Computed values

[r2SCAN+U] CsBiCuF6 [P1]: heat of formation = -2.44 eV atom⁻¹